{"formula": "gaseous ReO2F3", "case": "name: trifluorodioxorhenium", "xc": "ωB97X-D3(BJ)", "zero-point energy [eV]": 0.390, "lowest normal-mode frequency (harmonic) [cm-1]": 95, "highest vibrational frequency in the harmonic approximation [cm-1]": 1128}